Calculated properties

## Sn–N hydrolysis step in wet etching of surface-oxidized tin nitride by pure water (Sn(OH)₃-NHSn(OH)₃ cluster), 3 further explicit waters, in pure water, hydrolysis
PBE0-D3(BJ)/SMD//B3LYP-D4 results
remark: this method missed its lab check; the change with temperature is unreliable; the metal has fewer neighbors than in many solids, so may react far more easily than its film; the metal may hold too few waters; ωB97M-V's barriers on metals are below measured ones; forms with a further bridge, which can be much lower, were left out
log10 of the Eyring rate constant per bond (s⁻¹) in pure water at 80 °C: 5.3
log10 of the Eyring rate constant per bond (s⁻¹) in pure water at 160 °C: 6.8